Simulation summary

Crystal & Space group & Case & Method & Remark & Formation energy [eV] \\
\hline
WMo2Se3Te3 & - & neutral Se-on-Te antisite defect (Se_Te) (next to 2 Mo and 1 W) in a sheet, 27-atom supercell, referenced to the pure elements & hybrid DFT (HSE06) & - & -0.71 \\
Zr3TaSe8 & - & neutral Se monovacancy (V_Se) (site 1 of 4) in a sheet, 36-atom supercell, referenced to the pure elements & DFT-PBEsol & - & 2.31 \\
SnGe & P-6m2 & neutral Ge-on-Sn antisite defect (Ge_Sn) (site 1 of 3), supercell of 36 atoms, under germanium-rich conditions & SevenNet-l3i5 (machine-learned potential) & - & 0.10 \\
Pt2AgSn4 & R-3m & neutral O interstitial defect (O_i), 28-atom supercell, referenced to the pure elements & DFT (r2SCAN) & doubtful: it includes the strain energy of another functional's geometry & -1.29 \\
MgPb7Se8 & P-1 & neutral Cu interstitial defect (Cu_i), 32-atom supercell, referenced to the pure elements & r2SCAN+rVV10 & doubtful: it includes the strain energy of another functional's geometry & 1.53 \\
YSc4AlN6 & Pm & neutral N monovacancy (V_N) (next to 6 Sc), 24-atom supercell, referenced to the pure elements & DFT-PBEsol & doubtful: it relaxed to a cell whose proportions differ from the given one's by over 8% & 3.82 \\
CaIr2Zn4 & I4/mmm & neutral Ca vacancy, 28-atom cell, from the pure elements & r2SCAN+SOC & doubtful: it includes the strain energy of another functional's geometry & 0.98 \\
NaLiTa2S4 & P-3m1 & neutral Li-on-Na antisite, 72-atom cell, from the pure elements & DFT (r2SCAN) & - & -0.09 \\